Simulation summary

Compound & System & Method & Remark & Thermodynamically stable charge state for EF at the Si0.75Ge0.25 valence band maximum [e] & Stable charge state at the CBM of Si0.75Ge0.25 [e] \\
\hline
a Si vacancy near the interface of SiO2 on Si0.75Ge0.25(001) strained to Si & 4.8 Å into the Si0.75Ge0.25 from interface 2, at a site bonded to 1 Ge + 3 Si & HSE06 & one site in one model; shallow levels aren't counted; a nearby site is lower; a lower state of another sort isn't counted; includes a wider rearrangement of the stack & 0.00 & -2 \\